Calculated properties

When oxygen vacancy near the a-HfO2/a-In3GaZn2O8 interface (1.2 Å into the amorphous HfO2 from interface 2, at a site bonded to 3 Hf, Fermi level at the VBM of amorphous In3GaZn2O8, against O2 molecules) is calculated with HISS (remark: one site in one model; the defect moves or rebonds away from this site; a lower structure may be missing; not checked against measurements), the formation energy of the +2 charge state is -3.44 eV.
We ran r2SCAN+rVV10//rev-vdW-DF2 on CHNH adsorbed on Si-terminated hexagonal MoSi2(10-11) (remark: the same calculation in rev-vdW-DF2 missed its lab check) and found that its ΔEf (vs. CH4(g), NH3(g), H2(g)) is 0.81 eV.
We ran DD-PBE0 on fluorine interstitial defect in amorphous In-Ga-Zn oxide of metal composition In:Ga:Zn = 1:1:4 (at a site where it rests at charge -1 as a fluoride ion, with F bonded to Zn at 2.02 Å, Zn at 2.07 Å, In at 2.23 Å, Fermi level at the conduction band minimum, against ½F2) (remark: a learned potential made the glass; not checked against measurements; one site in one model) and found that its energy required to form the defect in charge state -1 is -3.58 eV.
When substitutional F on the O site in amorphous Ga-Zn-O (Ga:Zn = 5:1) (at an O site originally bonded to Ga at 1.80 Å, Ga at 1.83 Å, Zn at 2.03 Å, Fermi level at the conduction band minimum, against ½F2 and ½O2) is calculated with r²SCAN (remark: a learned potential made the glass; not checked against measurements; one site in one model), the energy required to form the defect in charge state +1 is -0.47 eV.